r2SCAN on HSE06 geometries predicts that the Be_C–N_C pair in cubic diamond (C) (charge +1, spin 1, about C3v symmetry, nucleus: C with 4 C at 1.54 to 1.55 Å, 2.43 Å from the atom with the most spin, mean of 6 alike) (remark: in a test radical the isotropic part was over 25% off the all-electron value) has an isotropic ¹³C hyperfine coupling a of 6.92 MHz and an axial ¹³C hyperfine coupling b (A∥ = a + 2b) of 2.34 MHz. PBEsol on HSE06 geometries predicts that the Be_Si–P_Si pair in 4H-SiC (P6₃mc) (4H polytype, charge 0, spin 1/2, on the hexagonal site of Si and the quasi-cubic site of Si, about C1 symmetry, nucleus: C with 1 Be at 1.81 Å and 3 Si at 1.84 to 1.86 Å, 3.2 Å from the atom with the most spin) has an isotropic ¹³C hyperfine coupling a of 7.59 MHz, an axial ¹³C hyperfine coupling b (A∥ = a + 2b) of 6.82 MHz and a net spin on the atom (in its Voronoi cell) of 0.063 electrons.